{"compound": "Sr2VO4F", "space_group": "No. 61", "method": "r2SCAN meta-GGA", "magnetic moment [μ_B/atom]": 0.00}
{"compound": "Ni2Al6O11", "space_group": "P-1", "method": "r2SCAN+U", "magnetic moment [μ_B/atom]": 0.00}